Simulation summary

C2H5* + O* → CH3CH* + OH* step on the (10-11) surface of Ru / rev-vdW-DF2 / C-H distance in the transition state (breaking bond) 1.45 Å / H-O distance in the transition state (forming bond) 1.38 Å / magnitude of the transition state's imaginary frequency (rigid slab) 1458 cm-1 / net Bader charge on the adsorbate in the transition state -0.99 e / zero-point correction to the forward barrier -0.17 eV